First-principles data

ordered In0.5Al0.5N in P3m1, [0001] axis strained uniaxially by +1.5%; PBEsol+D3(BJ); electron effective mass m*: 0.13 m_e
AuGdF6 in R-3; HSE06 hybrid DFT (remark: doubtful); electron effective mass m*: 0.93 m_e
AgYS2 in P2/m; r2SCAN meta-GGA (remark: doubtful); electron effective mass m*: 0.81 m_e
Sn4AsBr5 in C2/m; r2SCAN meta-GGA; electron effective mass m*: 0.20 m_e
Ga5PAs2Sb2 in Imm2; r2SCAN meta-GGA; electron effective mass m*: 0.05 m_e
PtTeBr2 in P2_1/m; rev-vdW-DF2; electron effective mass m*: 0.42 m_e
CdAsS2Br in C2/m; rMS-RPBEl (remark: doubtful: it relaxed to a cell whose proportions differ from the given one's by over 8%); electron effective mass m*: 0.46 m_e
Ga2S5 in I4/m; DFT (PBEsol); electron effective mass m*: 0.26 m_e
HgPb2MgTe4 in Pm; TASK; electron effective mass m*: 0.21 m_e
Ag2Sr2AsPO8 in Amm2; DFT (PBEsol); electron effective mass m*: 0.39 m_e
Al7AsSb6 in R3m; MS1; electron effective mass m*: 0.18 m_e
Al2BaTe4 in Cccm; MS-B86bl; electron effective mass m*: 0.34 m_e
CaSrGe2TeS3 in Pm; DFT-LDA; electron effective mass m*: 0.62 m_e
Ga2AgLiSe4 in I-4; DFT (PBEsol); electron effective mass m*: 0.14 m_e
NbTaLa2O8 in Cm; r2SCAN meta-GGA; electron effective mass m*: 1.13 m_e
barium hexafluoropalladate in Fm-3m; HSE12s (remark: doubtful); electron effective mass m*: 1.21 m_e
SnGa2I6 in R3; SCAN+rVV10 (remark: doubtful); electron effective mass m*: 0.84 m_e
GaAlIn2P2Sb2 in Cm; DFT (PBEsol) (remark: doubtful: the gap is so narrow that the bands may be inverted); electron effective mass m*: 0.04 m_e
CsLi2TeI in I4mm; DFT-LDA; electron effective mass m*: 0.41 m_e
CaGe4O9 in C2; r2SCAN meta-GGA; electron effective mass m*: 0.36 m_e
ZrSi2C3 in Imm2; DFT (PBEsol) (remark: doubtful: the gap is so narrow that the bands may be inverted); electron effective mass m*: 0.32 m_e
MoZnN2 in P6_3/mmc; GLLB-SC; electron effective mass m*: 0.53 m_e
FrK3I4 in Cmmm; r²SCAN+SOC; electron effective mass m*: 0.34 m_e
Sc3Y2GaN6 in P-6m2; r2SCAN meta-GGA; electron effective mass m*: 0.54 m_e
Zn3CdMg2S6 in P3m1; DFT (PBEsol); electron effective mass m*: 0.19 m_e
GaAlIn2S2Te2 in Pm; vdW-DF3-opt1 (remark: doubtful); electron effective mass m*: 0.19 m_e
SrBa2Cl6 in P-62m; EV93; electron effective mass m*: 0.68 m_e
Cs2Au2Zn2Te3Se in Cm; BEEF-vdW (remark: doubtful); electron effective mass m*: 0.31 m_e
ordered Zn0.75Cd0.25O in P-43m; mTASK; electron effective mass m*: 0.20 m_e
Mo2CaBaO8 in I-4; r2SCAN meta-GGA (remark: doubtful); electron effective mass m*: 2.43 m_e
Al4Se3S in Cm; r²SCAN+D3(BJ) (remark: doubtful); electron effective mass m*: 0.47 m_e
CdPO2Cl in P2_1/m; r²SCAN+D4; electron effective mass m*: 1.11 m_e